tetragonal MgF2(100)/tetragonal HfO2(100) junction, fit 2; r²SCAN+rVV10 with HSE06 band edges; band offset VBM(MgF2) − VBM(HfO2) -3.11 eV; band offset CBM(MgF2) − CBM(HfO2) 0.213 eV
cubic InP(110)/hexagonal BN(0001) junction; r²SCAN+rVV10 with HSE06 band edges; band offset VBM(InP) − VBM(BN) 1.23 eV; band offset CBM(InP) − CBM(BN) -2.91 eV
triclinic CaGe2O5(010)/tetragonal CuGaSe2(101) junction; r²SCAN+rVV10 with HSE06 band edges; band offset VBM(CaGe2O5) − VBM(CuGaSe2) -4.03 eV; band offset CBM(CaGe2O5) − CBM(CuGaSe2) -0.726 eV
cubic GaSb(110)/rhombohedral AlF3(11-20) junction; r²SCAN+rVV10 with HSE06 band edges; band offset VBM(GaSb) − VBM(AlF3) 7.73 eV; band offset CBM(GaSb) − CBM(AlF3) -2.40 eV